DFT results

Calculations on As2 Ba1 Li4 [R-3m, no. 166] with DFT-PBEsol (remark: without LO-TO splitting) yield a highest zone-center phonon of 406 cm⁻¹.

Calculations on L12 Fe3Ga (biaxially strained by -2% in the (001) plane) with DFT-HSE06 (remark: without LO-TO splitting) yield a highest zone-center phonon of 281 cm⁻¹.